Simulation summary

Calculations on orthorhombic SeO₂ (Pmc2₁) with LAK yield a median optical transition energy of 7.781 eV. With PBEsol, we obtain for the (101) surface plane of tetragonal GdFe₂B₂ (I4/mmm) (d_slab = 6.7 Å) a net spin moment of 1.95 μB per atom. With r²SCAN+rVV10+SOC, we obtain for a Ga_Si center (site 4 of 4) in monoclinic CoPd₃Si₄ (Pm) (1-in-16 replacement) (remark: doubtful: it includes the strain energy of another functional's geometry) a substitutional energy of -0.05 eV. In experiments on bulk CaTiO3 (orthorhombic perovskite, Pnma), the smallest direct gap is 3.5 eV (Gamma-Gamma, approximate). Calculations on the (10-11) surface of CaTiO3 (R-3) (8.7 Å film) with HSE06 yield a calculated minimum direct energy gap of 4.936 eV. With r²SCAN+rVV10, we obtain for a Cu_Ag center in monoclinic SrAgCrSe₃ (P2₁/m) (1-in-4 replacement) a total magnetic moment per cell of 12 Bohr magnetons and a maximum spin magnetic moment on a single atom of 3.094 Bohr magnetons. With r2SCAN, we obtain for Sr3Ga2P4 (C2/c) a hole effective mass (harmonic mean over directions) of 0.358 mₑ. With r²SCAN+SOC, we obtain for the (10-10) surface of Sc3Ga4Ge2 (P-62m) (17.8 Å film) a calculated E_gap of 0.00 eV. With PBEsol, we obtain for LuTaO4 (C2/m) a minimum optical phonon frequency ω_min at the Γ point (imaginary modes negative) of 53.52 cm^-1. With r2SCAN, we obtain for Be substituting for Ga (site 2 of 2) in CaGa4O7 (C2/c) (1 in 8) a unit cell dimension a of 12.94 angstrom, a b lattice parameter of 9.070 angstrom, a length of lattice vector c of 5.531 angstrom, an average bond length at the dopant site (4 nearest neighbors) of 1.664 angstrom and a volumetric strain based on volume per atom of -3.253 %. With r2SCAN, we obtain for a Sbᵢ× center in rhombohedral Ti₂SbS (R3m) (supercell size: 52 atoms) a maximum displacement of a host atom from its unrelaxed position of 0.650 angstrom. As measured, Ti3In (P63/mmc) has a = 5.85 Å (Ni3Sn type). With PBEsol, we obtain for D019 Ti₃In (P6₃/mmc) a unit cell dimension a of 5.827 angstrom and a length of lattice vector c of 4.729 angstrom. With WC, we obtain for a Ru_Ta× center in monoclinic TaRu₅ (C2/c) (supercell size: 36 atoms) a density of electronic states g(E) within roughly 0.4 eV on either side of the Fermi level of 1.015 states/eV per atom. With r2SCAN, we obtain for the (100) surface of V5Si (Cmmm) (8.1 Å film) a specific surface energy of 2.62 J m⁻². With HSE06, we obtain for orthorhombic Sc₃GaAl₂P₆ (C222) a volume per atom of 20.4 A^3/atom. With BEEF-vdW, we obtain for a (10-10) film of V₆Au (roughly 10 Å in thickness, a {541} face of the cubic parent, outermost vanadium substituted with niobium) a calculated E_gap of 0.00 eV. Calculations on the (0001) surface of Fe2Al (P-3m1) (12.7 Å film) with r2SCAN yield a net spin moment of 1.66 μB per atom.